First-principles data

PtZn2In (Cmcm) / r2SCAN meta-GGA / volume: 17.7 Å³ per atom